formula	symmetry	theory	ΔH_f [eV/atom]	experiment
AuGe2Hf	P4/nmm	DFT (r2SCAN)	-0.3	-
AsCu2Se4	P-42m	DFT (r2SCAN)	-0.1	-
Fe2Pt	Fd-3m	DFT (r2SCAN)	-0.2	-
B2O6Rb3Sm	P-3m1	DFT (r2SCAN)	-2.6	-
PaRbS2	R-3m	r2SCAN+rVV10	-1.7	-
C20H14N2O2	P21/c	r2SCAN+rVV10	-0.1	-
AuBr2ClK4	P2/m	r2SCAN+rVV10	-1.6	-
F6ReTl	R-3m	DFT (r2SCAN)	-2.3	-
AtBa2BrF2	P4mm	r2SCAN+rVV10	-3.3	-
Cs3U3SnS8	R-3m	r2SCAN+rVV10	-1.6	-
C5H6CdCl3N3O2	C2/c	r2SCAN+rVV10	-0.4	-
La6RuZn2	Amm2	DFT (r2SCAN)	-0.2	-
In2YZn9	R-3m	DFT (r2SCAN)	-0.1	-
AcBr8RbSn2	P-1	r2SCAN+rVV10	-1.5	-
CdO6PuSr2	P21/c	DFT (r2SCAN)	-2.7	-
C30H16CuN6O2	P-1	r2SCAN+rVV10	0.1	-
Pt4Sr2YZn3	P-4m2	DFT (r2SCAN)	-0.8	-
dihydrogen monoxide (H2O)	C2221	r2SCAN+rVV10	-1.0	H2O (ice, P63/mmc): formation enthalpy -292.72 kJ/mol (298 K)
Ga2HfTa2	P4/mbm	DFT (r2SCAN)	-0.4	-
CdK4MgSn2	P-6m2	DFT (r2SCAN)	-0.2	-
Sc2RuGa3	P63/mmc	DFT (r2SCAN)	-0.7	-
Na4MgU3N8	R-3m	DFT (r2SCAN)	-1.1	-
Rh2Y3	P-3m1	DFT (r2SCAN)	-0.7	-
AlCsHg2S4	I222	r2SCAN+rVV10	-0.9	-